beta-V4As3; r2SCAN meta-GGA; density 6.54 g/cm³; energy above competing phases -4 meV/atom; cohesive energy 4.52 eV/atom; states at Fermi level 0.42 per eV per atom
Ti2GeSi in P21/m; DFT (PBEsol); density 5.42 g/cm³; energy above competing phases 14 meV/atom; states at Fermi level 0.26 per eV per atom
LaPd6Sn4 in P-6m2; r2SCAN meta-GGA; density 9.68 g/cm³; energy above competing phases 15 meV/atom; cohesive energy 4.44 eV/atom; states at Fermi level 0.52 per eV per atom
Fe5Ni2 in I4/mmm; r2SCAN meta-GGA; density 8.21 g/cm³; energy above competing phases 46 meV/atom; cohesive energy 4.69 eV/atom; states at Fermi level 0.83 per eV per atom
K3IrO4 in I4/mmm; r2SCAN meta-GGA; density 4.42 g/cm³; energy above competing phases -40 meV/atom; cohesive energy 4.02 eV/atom
Hg2OS in I-42d; r2SCAN meta-GGA; density 8.71 g/cm³; energy above competing phases 347 meV/atom; cohesive energy 1.88 eV/atom; states at Fermi level 0.02 per eV per atom
NaCl-type BaTe; r2SCAN+rVV10; density 5.10 g/cm³; energy above competing phases -314 meV/atom; cohesive energy 4.48 eV/atom [measured: density 5.13 g/cm³ (298 K), cohesive energy 707 kJ/mol, or 3.66 eV per atom (heats of formation)]
Sc6Co2Al in Immm; r2SCAN meta-GGA; density 3.91 g/cm³; energy above competing phases 13 meV/atom; cohesive energy 4.38 eV/atom; states at Fermi level 0.85 per eV per atom
Sm2RhGe3 in P6/mmm; r2SCAN meta-GGA; density 8.15 g/cm³; energy above competing phases 8 meV/atom; states at Fermi level 0.42 per eV per atom
La8In23 in P4/mmm, no spin; r2SCAN meta-GGA; density 7.24 g/cm³; cohesive energy 3.36 eV/atom; states at Fermi level 0.58 per eV per atom
ScCd2 in P6/mmm; r2SCAN meta-GGA; density 6.93 g/cm³; energy above competing phases -7 meV/atom; cohesive energy 2.34 eV/atom; states at Fermi level 0.62 per eV per atom
BeB2C2 in Pmmn; r2SCAN meta-GGA; density 2.33 g/cm³; energy above competing phases 12 meV/atom; cohesive energy 6.41 eV/atom
Sc2Br3 in C2/m; vdW-DF3-opt2; density 4.00 g/cm³; energy above competing phases -14 meV/atom
Mn2Ni in Pnma; r2SCAN+rVV10; density 7.51 g/cm³; energy above competing phases 37 meV/atom; cohesive energy 4.10 eV/atom; states at Fermi level 0.48 per eV per atom
Ta in Im-3m, nonmagnetic calculation; r2SCAN+rVV10; density 16.80 g/cm³; cohesive energy 8.34 eV/atom; states at Fermi level 1.211 per eV per atom [measured: Ta (Im-3m): density 16.67 g/cm³ (293 K, X-ray), cohesive energy 8.089 eV per atom (0 K)]
Sr2Al2O5 in Ima2; r2SCAN+rVV10; density 4.63 g/cm³; energy above competing phases 32 meV/atom; cohesive energy 6.12 eV/atom
GdAg3Se3 in R-3; r2SCAN meta-GGA; density 7.09 g/cm³; energy above competing phases 15 meV/atom; cohesive energy 3.73 eV/atom
NaH in Fm-3m; r2SCAN meta-GGA; density 1.45 g/cm³; cohesive energy 1.99 eV/atom [measured: density 1.36 g/cm³ (rock-salt), cohesive energy 91.8 kcal/mol (298 K)]
Mn3Ge in Cmcm; r2SCAN meta-GGA; density 6.58 g/cm³; energy above competing phases 38 meV/atom; cohesive energy 3.51 eV/atom; states at Fermi level 0.47 per eV per atom
CsPrO2 in P6_3/mmc; r2SCAN meta-GGA; density 6.15 g/cm³; energy above competing phases -70 meV/atom
Sc3AsS in Pnma; r2SCAN meta-GGA; density 4.19 g/cm³; energy above competing phases 31 meV/atom; cohesive energy 5.06 eV/atom; states at Fermi level 0.62 per eV per atom
orthorhombic ZnGeN2 in Pna21; r2SCAN meta-GGA; density 6.07 g/cm³; energy above competing phases -229 meV/atom; cohesive energy 4.07 eV/atom
Li3Mg2SbO6 in C2/m; r2SCAN+rVV10; density 4.24 g/cm³; energy above competing phases 10 meV/atom; cohesive energy 4.77 eV/atom
cassiterite (SnO2); r2SCAN meta-GGA; density 6.89 g/cm³; cohesive energy 4.81 eV/atom [measured: density 7 g/cm³ (cassiterite, synthetic), cohesive energy 4.76 eV per atom (heats of formation)]
ThNi2In in Pmma; r2SCAN meta-GGA; density 10.17 g/cm³; energy above competing phases 1 meV/atom; cohesive energy 4.86 eV/atom; states at Fermi level 0.42 per eV per atom
Bi15Sc16TcO48 in R3; r2SCAN meta-GGA; density 7.22 g/cm³; cohesive energy 5.54 eV/atom
Ag18MnN6Se5O18 in P1; HSEsol; density 6.60 g/cm³; energy above competing phases 377 meV/atom
BaIBr in Pnma; r2SCAN+rVV10; density 5.16 g/cm³; energy above competing phases -46 meV/atom; cohesive energy 4.09 eV/atom [measured: BaIBr (Pnma): density 5.2 g/cm³ (single crystal, Eu-doped)]
Fe3Co4Ga in P4/mmm; r2SCAN meta-GGA; density 8.56 g/cm³; energy above competing phases 0 meV/atom; cohesive energy 4.71 eV/atom; states at Fermi level 0.17 per eV per atom
CrB-type TaB; r2SCAN meta-GGA; density 14.19 g/cm³; energy above competing phases -69 meV/atom; cohesive energy 7.91 eV/atom; states at Fermi level 0.20 per eV per atom [measured: density 14.29 g/cm³ (orthorhombic, X-ray density)]
CaZn4Te5 in P3m1; r2SCAN+rVV10; density 5.09 g/cm³; energy above competing phases 123 meV/atom; cohesive energy 2.84 eV/atom
NaMo3S3 in P6_3/m; r2SCAN meta-GGA; density 4.96 g/cm³; energy above competing phases 10 meV/atom; cohesive energy 4.69 eV/atom